compound, space group, system, theory, result
CuTlAl, Fmmm, -, PBEsol, computed band-gap energy 0.00 eV
LaMnZn2, P4/mmm, -, SevenNet-l3i5 (machine-learned potential), minimum optical phonon frequency ω_min at the Γ point (imaginary modes negative) 92.08 cm-1
Al4Sb3As, Amm2, (001) plane strained biaxially by +0.8%, HSE06, computed band-gap energy 0.93 eV
PbBiO2Cl, Cmcm, +6.75% shear strain between [010] and [001], BLYP, strain-induced change in total energy 1.649 meV atom⁻¹; shear stress 0.386 GPa
Mg2CdZnSe4, P3m1, -, BLYP+D3(BJ), bulk modulus B 54 GPa
SnGe2O6, C2, (010) plane strained biaxially by +2%, TPSS, computed band-gap energy 2.63 eV
CuZnSi2, Pmn2_1, -, PET-OMat-S (machine-learned potential), average volume per atom 15.1 Å³ per atom
TiSeTe, -, 2D form, PET-OMAD-S (machine-learned potential), average in-plane Young's modulus of the sheet 44.27 N/m
Cd2AsBr, P-6m2, -, LDA, density of states within about 0.2 eV of the Fermi energy 0.277 states/eV per atom; average band velocity magnitude at E_F 4.788 10⁵ m/s
Cu3IrZr4, P4/mmm, -, RPBE, heat of formation -0.30 eV atom⁻¹
OsFeSr2O6, Fm-3m, -, PET-OMat-S (machine-learned potential), isotropic aggregate V_P 6.038 km s⁻¹; polycrystalline transverse sound velocity 3.368 km s⁻¹; θ_D from elastic constants 480.7 K
PtIrMoW, Pmm2, uniaxial [001] strain of -2%, LDA (VWN), density of states within about 0.2 eV of the Fermi energy 0.522 states/eV per atom; average band velocity magnitude at E_F 5.221 10⁵ m/s